Calculated properties

In2Sb2S3Te3 (R3m, #160) / PET-OMAD-S+D3(BJ) (machine-learned potential) / enthalpy of formation -0.36 eV/atom
Mn2Co3Ge (Cmmm, #65) / DFT-PBEsol / enthalpy of formation -0.14 eV/atom
MgHgS2 (Cm, #8) / mBEEF / enthalpy of formation -0.89 eV/atom
RbLiZnO2 (C2/m, #12) / SevenNet-0 (machine-learned potential) / enthalpy of formation -1.53 eV/atom
Sc3IrGa2Al3 (P-62m) / DFT (r2SCAN) / enthalpy of formation -0.89 eV/atom
BaSb2Al2O7 (R32) / SevenNet-0 (machine-learned potential) / enthalpy of formation -2.40 eV/atom
PtSn2V2Se10 (Cm, #8), free-standing 2D crystal, layer count 1 / r2SCAN+rVV10 (remark: not the ground state) / enthalpy of formation -0.47 eV/atom
Ba5Nb4O15 (P-3m1) / DFT (LDA) (remark: doubtful: it includes the strain energy of another functional's geometry) / enthalpy of formation -3.31 eV/atom
Zn3HgSe4 (Cm) / MACE-MPA-0 (machine-learned potential) / enthalpy of formation -0.58 eV/atom
TiNb2Ge6 (C222, #21) / optB86b-vdW (remark: doubtful: it includes the strain energy of another functional's geometry) / enthalpy of formation -0.42 eV/atom
Ga6P5As (C2, #5) / rVV10 (remark: doubtful: it includes the strain energy of another functional's geometry) / enthalpy of formation -0.39 eV/atom
Cd4S3Se (C2/m, #12) / hybrid DFT (HSE06) (remark: doubtful: it includes the strain energy of another functional's geometry) / enthalpy of formation -0.64 eV/atom